Computed values

* pristine TiN(100), reaction CCTBA → Co2(CO)5(C6H10)* + CO* (CCTBA = dicobalt hexacarbonyl tert-butylacetylene) at a full inhibitor layer of aniline (bound by aniline → C6H6N* + ½ H2; 4.5 per nm²), 10 Pa gas pressure, 1.78 nm² cell: transition-state theory on rev-vdW-DF2//r2SCAN+rVV10 (remark: not checked against measurements; from a constrained structure, not a true saddle; with estimated vibrations) Arrhenius activation energy at 250 °C, relative to the adsorbed state 5.43 eV, lg(k/s⁻¹) for the reaction starting from the adsorbed state, 250 °C -39.4, lg of the reactive collision probability at the surface at 250 °C -54.2
* amorphous HfO2 with 6.7 OH per nm², reaction O-H* + HfCp(NMe2)3 → O-Hf(C5H5)(NMe2)2* + HNMe2 (HfCp(NMe2)3 = (cyclopentadienyl)tris(dimethylamido)hafnium) at a full inhibitor layer of acetic acid (bound by AcOH + OH* → C2H3O2* + H2O; 6.7 per nm²), less one molecule per cell,, 1.19 nm² cell, gas at 10 Pa: transition-state theory on rev-vdW-DF2//r2SCAN+rVV10 (remark: not checked against measurements; a surface atom is drawn up, over an unknown barrier; from a constrained structure, not a true saddle; one patch of a glass that a learned potential made; the inhibitors move aside, over an unknown barrier; the top may be a constrained point on the way into the layer; with estimated vibrations) Arrhenius activation energy at 250 °C, relative to the adsorbed state 2.01 eV, lg(k/s⁻¹) for the reaction starting from the adsorbed state, 250 °C -11.3, lg of the reactive collision probability at the surface at 250 °C -24.8
* amorphous Si3N4 with 4.3 NH2 and 4.3 NH per 100 Å² of surface, reaction N-H* + Ru(EtCp)2 → N-Ru(EtCp)* + EtCpH (Ru(EtCp)2 = bis(ethylcyclopentadienyl)ruthenium) at a full inhibitor layer of pinacolborane (bound by HBpin + H* → BC6H12O2* + H2; 1.7 per nm²), less one molecule per cell,, 10 Pa gas pressure, 1.16 nm² cell: transition-state theory on rev-vdW-DF2//r2SCAN+rVV10 (remark: not checked against measurements; its edge-sharing tetrahedra may be unusually reactive; one patch of a glass that a learned potential made; the slab has a lower form; with estimated vibrations) Arrhenius activation energy at 250 °C, relative to the adsorbed state 2.21 eV, lg(k/s⁻¹) for the reaction starting from the adsorbed state, 250 °C -8.4, log kb (base 10, backward reaction, s⁻¹) at 250 °C 11.2, −kB d ln k_des/d(1/T) of the gaseous product at 250 °C 0.92 eV, common logarithm of k_des in s⁻¹ for the volatile product at 250 °C 9.6, lg of the reactive collision probability at the surface at 250 °C -19.3
* OH-terminated a-WO3 (4.1 OH/nm²) as a model for tungsten native oxide, reaction O-H* + Mo(MeCp)(CO)2(NO) → O-Mo(CO)2(NO)* + MeCpH (Mo(MeCp)(CO)2(NO) = dicarbonyl(methylcyclopentadienyl)(nitrosyl)molybdenum), 10 Pa gas pressure, 1.46 nm² cell: transition-state theory on optB88-vdW//r2SCAN+rVV10 (remark: r2SCAN+rVV10 missed its lab check on sticking probabilities; a lower path may exist; one patch of a glass that a learned potential made) Arrhenius activation energy at 250 °C, relative to the adsorbed state 0.73 eV, lg(k/s⁻¹) for the reaction starting from the adsorbed state, 250 °C 5.6, log kb (base 10, backward reaction, s⁻¹) at 250 °C 8.2, lg of the reactive collision probability at the surface at 250 °C -3.9
* clean (111) facet of Rh, reaction [C6H6N]* + HfCl4 → Cl* + [C6H6N]HfCl3 at a full inhibitor layer of aniline (bound by aniline → C6H6N* + ½ H2; 3.0 per nm²), 10 Pa gas pressure, 0.99 nm² cell: transition-state theory on optB88-vdW//r2SCAN+rVV10 (remark: not checked against measurements; from a constrained structure, not a true saddle; its electronic state is in doubt; r2SCAN+rVV10's magnetism here may be an artefact; with estimated vibrations) Arrhenius activation energy at 250 °C, relative to the adsorbed state 0.47 eV, lg(k/s⁻¹) for the reaction starting from the adsorbed state, 250 °C 8.5, log kb (base 10, backward reaction, s⁻¹) at 250 °C 5.5, lg of the reactive collision probability at the surface at 250 °C -0.6
* clean (110) facet of W, reaction MoO2(acac)2 → MoO(acac)2* + O* (MoO2(acac)2 = bis(acetylacetonato)dioxomolybdenum) at a full inhibitor layer of acetic acid (bound by AcOH → C2H3O2* + ½ H2; 7.4 per nm²), less one molecule per cell,, 10 Pa gas pressure, 1.48 nm² cell: transition-state theory on r2SCAN+rVV10 (remark: not checked against measurements; from a constrained structure, not a true saddle; its electronic state is in doubt; the inhibitors move aside, over an unknown barrier; with estimated vibrations) Arrhenius activation energy at 250 °C, relative to the adsorbed state 1.09 eV, log10 of the prefactor of the reaction from the adsorbed state in s⁻¹ at 250 °C 9.1, lg(k/s⁻¹) for the reaction starting from the adsorbed state, 250 °C -1.4, log kb (base 10, backward reaction, s⁻¹) at 250 °C -2.1, log10(forward TOF / s⁻¹) at 250 °C, without the back reaction -9.4
* a-Al2O3 slab with 7.2 surface OH per nm², reaction O-H* + MoO2Cl2 → O-MoO2Cl* + HCl at a full inhibitor layer of trimethoxy(phenyl)silane (bound by SiPh(OMe)3 + H* → SiC8H11O2* + CH4O; 1.8 per nm²), 10 Pa gas pressure, 1.11 nm² cell: transition-state theory on optB88-vdW//r2SCAN+rVV10 (remark: not checked against measurements; one patch of a glass that a learned potential made; the slab has a lower form; with estimated vibrations) Arrhenius activation energy at 400 °C, relative to the adsorbed state 0.91 eV, lg(k/s⁻¹) for the reaction starting from the adsorbed state, 400 °C 6.4, log kb (base 10, backward reaction, s⁻¹) at 400 °C 12.5, lg of the reactive collision probability at the surface at 400 °C -6.3
* clean (111) facet of Pt, reaction Hf(OiPr)4 → C12H27HfO4* + H* (by C-H scission; Hf(OiPr)4 = tetraisopropoxohafnium), 10 Pa gas pressure, 1.67 nm² cell: transition-state theory on optB88-vdW//r2SCAN+rVV10 (remark: r2SCAN+rVV10 missed its lab check on sticking probabilities; its electronic state is in doubt) Arrhenius activation energy at 250 °C, relative to the adsorbed state 0.29 eV, lg(k/s⁻¹) for the reaction starting from the adsorbed state, 250 °C 11.2, log kb (base 10, backward reaction, s⁻¹) at 250 °C 7.0, lg of the reactive collision probability at the surface at 250 °C 0.0
* a-SiO2 slab with 4.1 surface OH per nm², reaction O-H* + HfCl4 → O-HfCl3* + HCl at a full inhibitor layer of phenol (bound by phenol + OH* → C6H5O* + H2O; 4.1 per nm²), less one molecule per cell,, 10 Pa gas pressure, 1.45 nm² cell: transition-state theory on ωB97M-V//r2SCAN+rVV10 (remark: not checked against measurements; one patch of a glass that a learned potential made; the slab has a lower form; with estimated vibrations) Arrhenius activation energy at 250 °C, relative to the adsorbed state 1.02 eV, lg(k/s⁻¹) for the reaction starting from the adsorbed state, 250 °C 1.5, log kb (base 10, backward reaction, s⁻¹) at 250 °C 7.0, lg of the reactive collision probability at the surface at 250 °C -9.3
* clean (0001) facet of Ru, reaction C11H19O2* + H2O → Hthd + OH* at a full inhibitor layer of 2,2,6,6-tetramethyl-3,5-heptanedione (enol) (bound by Hthd → C11H19O2* + ½ H2; 1.9 per nm²), 10 Pa gas pressure, 1.57 nm² cell: transition-state theory on optB88-vdW//r2SCAN+rVV10 (remark: r2SCAN+rVV10 missed its lab check on layers' densities and losses; the reference surface relaxed to a lower form) Arrhenius activation energy at 250 °C, relative to the adsorbed state 0.51 eV, lg(k/s⁻¹) for the reaction starting from the adsorbed state, 250 °C 8.5, log kb (base 10, backward reaction, s⁻¹) at 250 °C 12.5, −kB d ln k_des/d(1/T) of the gaseous product at 250 °C 1.26 eV, common logarithm of k_des in s⁻¹ for the volatile product at 250 °C 9.0, lg of the reactive collision probability at the surface at 250 °C -1.0
* Cu2O(100) with 5.6 bridging OH/nm² (model of native copper oxide), reaction C2H5O* + H2O → EtOH + OH* at a full inhibitor layer of ethanol (bound by EtOH + OH* → C2H5O* + H2O; 5.6 per nm²), 10 Pa gas pressure, 1.43 nm² cell: transition-state theory on r2SCAN+rVV10 (remark: this method missed its lab check on layers' densities and losses) Arrhenius activation energy at 250 °C, relative to the adsorbed state 0.70 eV, log10 of the prefactor of the reaction from the adsorbed state in s⁻¹ at 250 °C 11.9, lg(k/s⁻¹) for the reaction starting from the adsorbed state, 250 °C 5.2, log kb (base 10, backward reaction, s⁻¹) at 250 °C 10.2, lg of the reactive collision probability at the surface at 250 °C -9.2
* theta-TaN(0001), NH-terminated, with NH filling all sites of the next N layer, reaction N-H* + MoO2Cl2 → N-MoOCl2(OH)*, 10 Pa gas pressure, 0.89 nm² cell: transition-state theory on r2SCAN+rVV10 (remark: this method missed its lab check on sticking probabilities; crowded by its periodic images; the adsorbed molecule is an ion) Arrhenius activation energy at 250 °C, relative to the adsorbed state 0.91 eV, log10 of the prefactor of the reaction from the adsorbed state in s⁻¹ at 250 °C 12.0, lg(k/s⁻¹) for the reaction starting from the adsorbed state, 250 °C 3.2, log10(forward TOF / s⁻¹) at 250 °C, without the back reaction -0.1
* bare Cu(100), reaction MoCl5 → MoCl4* + Cl* at a full inhibitor layer of (dimethylamino)trimethylsilane (bound by SiMe3(NMe2) → SiC5H14N* + ½ H2; 2.0 per nm²), less one molecule per cell,, 1.01 nm² cell, gas at 10 Pa: transition-state theory on rev-vdW-DF2//r2SCAN+rVV10 (remark: not checked against measurements; with estimated vibrations) Arrhenius activation energy at 400 °C, relative to the adsorbed state 0.38 eV, lg(k/s⁻¹) for the reaction starting from the adsorbed state, 400 °C 10.4, log kb (base 10, backward reaction, s⁻¹) at 400 °C 11.0, log10(forward TOF / s⁻¹) at 400 °C, without the back reaction 4.1
* bare NiSi(010) surface, indexed in Pnma with b as the shortest axis, reaction Ru(dmbd)(CO)3 → C9H9O3Ru* + H* (by C-H scission; Ru(dmbd)(CO)3 = tricarbonyl(2,3-dimethylbutadiene)ruthenium), 10 Pa gas pressure, 1.13 nm² cell: transition-state theory on rev-vdW-DF2//r2SCAN+rVV10 (remark: this method missed its lab check on sticking probabilities; a lower path may exist; a lower, reacted state exists; includes a rearrangement of the surface; the slab has a lower form) Arrhenius activation energy at 250 °C, relative to the adsorbed state 1.16 eV, lg(k/s⁻¹) for the reaction starting from the adsorbed state, 250 °C 3.3
* a-TiO2 slab with 4.1 OH per nm² following Mo(C6H6)2 → Mo(C6H6)(ads) + C6H6(g), reaction Mo(C6H6)* + H2 → Mo(H2)* + C6H6 (with the co-reactant's H-H bond parted), 10 Pa gas pressure, 1.46 nm² cell: transition-state theory on HSE06-D3(BJ)//r2SCAN+rVV10 (remark: not checked against measurements; a lower path may exist; a spin crossing wasn't calculated; one patch of a glass that a learned potential made; the precursor's own reaction is doubtful) Arrhenius activation energy at 250 °C, relative to the adsorbed state 1.21 eV, lg(k/s⁻¹) for the reaction starting from the adsorbed state, 250 °C 1.3, lg of the reactive collision probability at the surface at 250 °C -12.3
* clean (0001) facet of Co, reaction [C4H10O3P]* + HfCl4 → Cl* + [C4H10O3P]HfCl3* at a full inhibitor layer of butylphosphonic acid (bound by BuPO3H2 → PC4H10O3* + ½ H2; 5.4 per nm²), less one molecule per cell,, 10 Pa gas pressure, 1.47 nm² cell: transition-state theory on optB88-vdW//r2SCAN+rVV10 (remark: not checked against measurements; from a constrained structure, not a true saddle; the top may be a constrained point on the way into the layer; with estimated vibrations) Arrhenius activation energy at 250 °C, relative to the adsorbed state 0.83 eV, lg(k/s⁻¹) for the reaction starting from the adsorbed state, 250 °C 4.1, log kb (base 10, backward reaction, s⁻¹) at 250 °C 0.0, log10(forward TOF / s⁻¹) at 250 °C, without the back reaction -2.3
* ZnO(0001) (wurtzite, hydroxylated, bridging OH 5.6/nm²), reaction O-H* + Ru(EtCp)2 → O-Ru(EtCp)* + EtCpH (Ru(EtCp)2 = bis(ethylcyclopentadienyl)ruthenium) at a full inhibitor layer of butanethiol (bound by BuSH + OH* → C4H9S* + H2O; 5.5 per nm²), less one molecule per cell,, 10 Pa gas pressure, 1.44 nm² cell: transition-state theory on r2SCAN+rVV10 (remark: not checked against measurements; from a constrained structure, not a true saddle; the polar slab has an unscreened field; with estimated vibrations) Arrhenius activation energy at 250 °C, relative to the adsorbed state 4.42 eV, log10 of the prefactor of the reaction from the adsorbed state in s⁻¹ at 250 °C 12.9, lg(k/s⁻¹) for the reaction starting from the adsorbed state, 250 °C -29.6, lg of the reactive collision probability at the surface at 250 °C -43.3
* a-Ta2O5 slab with 4.7 surface OH per nm², reaction C2H5O* + H2 → EtOH + H* at a full inhibitor layer of ethanol (bound by EtOH + OH* → C2H5O* + H2O; 4.7 per nm²), 10 Pa gas pressure, 1.27 nm² cell: transition-state theory on r2SCAN+rVV10 (remark: this method missed its lab check on layers' densities and losses; a higher saddle may lie on the way; an unconfirmed saddle; one patch of a glass that a learned potential made; the slab has a lower form; with estimated vibrations) Arrhenius activation energy at 250 °C, relative to the adsorbed state 1.22 eV, log10 of the prefactor of the reaction from the adsorbed state in s⁻¹ at 250 °C 11.7, lg(k/s⁻¹) for the reaction starting from the adsorbed state, 250 °C 0.0, lg of the reactive collision probability at the surface at 250 °C -17.2
* wurtzite CoO(0001) with 5.7 bridging OH per nm² (a model of cobalt's native oxide), reaction O-H* + SiMe2(NMe2)2 → O-SiMe2(NMe2)* + HNMe2 (SiMe2(NMe2)2 = bis(dimethylamino)dimethylsilane), 1.40 nm² cell, gas at 10 Pa: transition-state theory on optB88-vdW//r2SCAN+rVV10 (remark: r2SCAN+rVV10 missed its lab check on sticking probabilities; a lower path may exist; includes a rearrangement of the surface; this method nearly closes the oxide's gap; with estimated vibrations) Arrhenius activation energy at 250 °C, relative to the adsorbed state 0.81 eV, lg(k/s⁻¹) for the reaction starting from the adsorbed state, 250 °C 7.0
* bare Mo(110), reaction MoF6 → MoF4* + F* + F* at a full inhibitor layer of butanethiol (bound by BuSH → C4H9S* + ½ H2; 5.9 per nm²), 1.54 nm² cell, gas at 10 Pa: transition-state theory on optB88-vdW//r2SCAN+rVV10 (remark: not checked against measurements; each molecule is taken to wait as the bound ion; from a constrained structure, not a true saddle; the adsorbed precursor is ionized, so this holds only at about one per cell; the inhibitors move aside, over an unknown barrier; the top may be a constrained point on the way into the layer; with estimated vibrations) Arrhenius activation energy at 400 °C, relative to the adsorbed state 1.73 eV, lg(k/s⁻¹) for the reaction starting from the adsorbed state, 400 °C -0.8, log10(forward TOF / s⁻¹) at 400 °C, without the back reaction -2.4
* a-MoO3 surface (4.1 OH nm⁻²) representing the native oxide of molybdenum, reaction O-H* + MoCl5 → O-MoCl4* + HCl at a full inhibitor layer of bis(dimethylamino)dimethylsilane (bound by SiMe2(NMe2)2 + H* → SiC4H12N* + C2H7N; 2.0 per nm²), 10 Pa gas pressure, 1.46 nm² cell: transition-state theory on HSE06-D3(BJ)//r2SCAN+rVV10 (remark: not checked against measurements; a structure isn't fully relaxed; from a constrained structure, not a true saddle; its electronic state is in doubt; one patch of a glass that a learned potential made; with estimated vibrations) Arrhenius activation energy at 400 °C, relative to the adsorbed state 0.76 eV, lg(k/s⁻¹) for the reaction starting from the adsorbed state, 400 °C 8.4
* Si0.5Ge0.5(100)-(2×1), with one H on each dimer atom, reaction Ge-H* + Ru(tmm)(CO)3 → Ge-Ru(CO)3(tmm·H)* (Ru(tmm)(CO)3 = tricarbonyl(trimethylenemethane)ruthenium), 1.22 nm² cell, gas at 10 Pa: transition-state theory on r2SCAN+rVV10 (remark: this method missed its lab check on sticking probabilities; a higher saddle may lie on the way; an unconfirmed saddle; from a constrained structure, not a true saddle; one random arrangement of the alloy) Arrhenius activation energy at 250 °C, relative to the adsorbed state 1.50 eV, log10 of the prefactor of the reaction from the adsorbed state in s⁻¹ at 250 °C 13.4, lg(k/s⁻¹) for the reaction starting from the adsorbed state, 250 °C -1.1, log kb (base 10, backward reaction, s⁻¹) at 250 °C -5.8, lg of the reactive collision probability at the surface at 250 °C -14.9